AcBr₂F (R3m) by r2SCAN+rVV10 => computed bandgap energy 4.67 eV
Zn4InAs3 (R-3m) by HSE06 => computed bandgap energy 0.00 eV